crystal & space group & system & theory & result & expt. \\
\hline
cesium gold hydride (CsAuH$_{3}$) & I4/mmm & - & HISS & calculated E$_{gap}$ 3.97 eV & - \\
intermetallic MgYPdGa & F-43m & - & hybrid DFT (HSE06) & calculated E$_{gap}$ 0.00 eV & - \\
fluorite-type Cl$_{2}$Sr & - & - & PET-OMAD-S (machine-learned potential) & incompressibility 37 GPa & bulk modulus = 36.2 GPa \\
rubidium niobium chloride (RbNbCl$_{6}$) & R-3 & at a pressure of 8 GPa & DFT (r2SCAN) & lowest ω$_{opt}$(Γ) (< 0 if imaginary) 90.89 1/cm; relative permittivity ε$_{r}$ (electronic contribution, averaged over directions) 4.550; zero-frequency electronic refractive index (directional average) 2.133; refractive index difference n$_{e}$ − n$_{o}$ -0.001 & - \\